* anatase O₂Ti, oxygen–titanium divacancy, q = -2: r2SCAN (remark: such values missed their lab check; HSE06 may give another structure) O 1s BE(defective) − BE(pristine), initial state only, 2-atom mean for the lower-valued of 2 kinds of site at 3.4 Å from the defect centre -0.08 eV, initial-state O 1s core-level binding energy shift relative to the pristine crystal for an atom 3.4 Å from the defect center (higher value of 2 inequivalent site types at that distance) -0.03 eV, defect-induced change in the 1s binding energy of one oxygen atom 3.6 Å from the center of the defect (initial-state model, relative to the perfect crystal) -0.08 eV
* the gas-phase dissociative electron attachment e⁻ + C2Cl4 → CCl2⁻ + CCl2, parent molecule: tetrachloroethylene: B2GP-PLYP-D3(BJ)//ωB97X-D3(BJ) (remark: not checked against measurements) thermodynamic threshold (T = 0 K) 3.44 eV
* beta-N₄Si₃, S atom occupying a N lattice site, on N bonded to 3 Si at 1.74 Å on average, magnetization 1 μB per cell at charge -2 and 0 μB per cell at charge -3, not the lowest-energy form at charge -2: HISS + one-dimensional multiphonon theory with HSE06 coupling (remark: it has rearranged away from the named sites; one charge is never the lowest (negative U); the repulsion is overstated; depends on where the coupling is taken; such values missed their lab check badly, and real capture can be far faster) electron capture cross-section σ_n at room temperature via direct multiphonon emission, defect charge q = -2 before capture 6.9e-19 cm²
* silicon-rich amorphous SiN:H network in which H makes up 13% of the atoms (Si₅₂N₅₆H₁₆ cell), reaction Si-N + NH3 → Si-NH2 + H-N of one molecule with one Si-N bond, at one 1.78 Å bond selected for its low-energy transition state, attacked Si coordinated to 3 N and 1 Si, leaving N to 3 Si at 103° and 113° to that bond: PBE0-D3(BJ) on r2SCAN+rVV10 geometries (remark: the same calculation in r2SCAN+rVV10 missed its lab check on reaction energies; the glass is a bond-switching model) overall reaction energy from the free gas molecule and guest-free glass to the product (negative if downhill) -0.35 eV
* amorphous SiO2 with one OH group to six Si (modelled as Si36O75H6), one CH4 molecule, at one cell's bottleneck, centred 0.54 Å from the nearest atom of the undisturbed glass, closest contact H to O 2.27 Å: PBE0-D3(BJ) on r2SCAN+rVV10 geometries (remark: not checked against measurements; the glass is a bond-switching model) percolation barrier for permeation through the glass, measured from the free gas 0.90 eV, diffusion activation energy E_D (maximum along the most favourable pathway through the glass, measured from the most stable site) 1.15 eV
* clean W(110), reaction Hf(NMe2)4 → C8H23HfN4* + H* (by C-H scission; Hf(NMe2)4 = tetrakis(dimethylamido)hafnium) at a full inhibitor layer of butylamine (bound by BuNH2 → C4H10N* + ½ H2; 6.1 per nm²), less one molecule per cell,, in-plane cell area 1.48 nm², pressure of the gas 10 Pa: transition-state theory on optB88-vdW//r2SCAN+rVV10 (remark: not checked against measurements; from a constrained structure, not a true saddle; the final products' energy is unknown; with estimated vibrations) log10 of the net turnover frequency in s⁻¹ at 150 °C, neglecting competing reactions -60.4, log10 of the net turnover frequency in s⁻¹ at 250 °C, neglecting competing reactions -50.1, log10 of the net turnover frequency in s⁻¹ at 350 °C, neglecting competing reactions -43.2
* the gas-phase reaction TaCl(NH2)4 → Ta(NH2)4 + Cl: ωB97M-V//PBE0-D3(BJ) bond dissociation enthalpy, ΔH_298 426.5 kJ mol⁻¹, ΔG_rxn at 298 K and 1 bar 385 kJ mol⁻¹, ΔG_rxn at 500 K and 1 bar 357 kJ mol⁻¹, ΔG_rxn at 700 K and 1 bar 329 kJ mol⁻¹
* gas-phase ion-pair formation e⁻ + RuCpMe → RuCp⁺ + CH3⁻ + e⁻: CCSD(T)//ωB97X-D3(BJ) (remark: not checked against measurements; some of this molecule's thresholds have a large triples correction) thermodynamic threshold (T = 0 K) 8.66 eV
* Cu [Fm-3m], r2SCAN structure: LAK + Boltzmann transport with a constant relaxation time (remark: the same calculation in r2SCAN missed its lab check on Hall coefficients for a constant mean free path) normal Hall coefficient at 295 K (low field, negative for n-type conduction) -0.444 ×10⁻¹⁰ m³/C
* GaInO₄Zn [P2/m], S atom occupying an O lattice site, ordered-cation cell, O site, neighbours 2 Ga + 2 Zn, d_avg = 2.03 Å, M = 0 μB (q = +2), M = 1 μB (q = +1), metastable at q = +2: r2SCAN (remark: one charge is never the lowest (negative U); one charge would lose its carrier to a band; this method missed its lab check) charge-state transition level (2+/1+) referenced to the VBM -0.28 eV, charge-state transition level (2+/1+) under the CBM 2.07 eV
* amorphous HfO₂ surface with an OH density of 6.7 nm⁻², tetrakis(dimethylamido)hafnium adsorbed on a full inhibitor layer of 1,3-dimethylimidazol-2-ylidene (bound by IMe + H* → C5H9N2*; 0.8 per nm²), in-plane cell area 1.19 nm², pressure of the gas 10 Pa: transition-state theory on ωB97M-V//r2SCAN+rVV10 (remark: not checked against measurements; crowded by its periodic images; one patch of a glass that a learned potential made; with estimated vibrations) common logarithm of the fraction of sites occupied by the intact molecule at equilibrium at 250 °C, disregarding reactions -0.1
* polar orthorhombic ZrO₂ (space group Pca2_1) with 3.12% of the cations replaced by Ta and 1.56% of the anions replaced by N, cell relaxed to zero stress, single Zr₃₁TaO₆₃N SQS, lowest-energy polarization inversion path found with no imposed uniformity, 32 f.u.: HSE06 on r2SCAN+rVV10 geometries (remark: not checked against measurements; its saddle is one of uniform reversal) transition-state energy for polarization switching, relative to the initial polar state 40.4 meV per formula unit